{"formula": "polar o-HfO2 with 12.5% of the cations replaced by Y, placed by filling adjacent cation planes normal to its b axis in turn, and 3.12% of the O sites vacant for compensation", "case": "stress-free, Hf28Y4O62 cell", "xc": "PBEsol", "remark": "not checked against measurements", "bulk modulus (Voigt–Reuss–Hill average) [GPa]": 203, "polycrystalline shear modulus in the Hill approximation [GPa]": 93}
{"formula": "monoclinic (P21/c) Hf0.75Zr0.25O2 with Y on 12.5% of the cation sites and compensating vacancies on 3.12% of the O sites", "case": "stress-free, one quasi-random Hf21Zr7Y4O62 cell", "xc": "r2SCAN+rVV10", "remark": "not checked against measurements", "bulk modulus (Voigt–Reuss–Hill average) [GPa]": 190, "polycrystalline shear modulus in the Hill approximation [GPa]": 91}
{"formula": "tetragonal P42/nmc ZrO2 co-doped with Sc on 3.12% of cation sites and H on 1.56% of anion sites", "case": "stress-free, one quasi-random Zr31ScO63H cell", "xc": "r2SCAN+rVV10", "remark": "not checked against measurements", "bulk modulus (Voigt–Reuss–Hill average) [GPa]": 192, "polycrystalline shear modulus in the Hill approximation [GPa]": 77}
{"formula": "orthorhombic Pca2_1 Hf0.5Zr0.5O2:Mg (3.12% of cation sites) with compensating vacancies on 1.56% and additional uncompensated vacancies on 1.56% of the O sites", "case": "stress-free, one quasi-random Zr16Hf15MgO62 cell", "xc": "LDA", "remark": "not checked against measurements", "bulk modulus (Voigt–Reuss–Hill average) [GPa]": 222, "polycrystalline shear modulus in the Hill approximation [GPa]": 105}
{"formula": "orthorhombic Pca2_1 HfO2:Sr (3.12% of cation sites) with compensating vacancies on 1.56% and additional uncompensated vacancies on 3.12% of the O sites", "case": "stress-free, one quasi-random Hf31SrO61 cell", "xc": "PBEsol", "remark": "not checked against measurements", "bulk modulus (Voigt–Reuss–Hill average) [GPa]": 202, "polycrystalline shear modulus in the Hill approximation [GPa]": 101}
{"formula": "Al- and H-doped o-ZrO2 (Pca2₁), Al on 6.25% of cation sites and H on 3.12% of anion sites", "case": "stress-free, one quasi-random Zr30Al2O62H2 cell", "xc": "HSE06", "remark": "not checked against measurements", "bulk modulus (Voigt–Reuss–Hill average) [GPa]": 197, "polycrystalline shear modulus in the Hill approximation [GPa]": 98}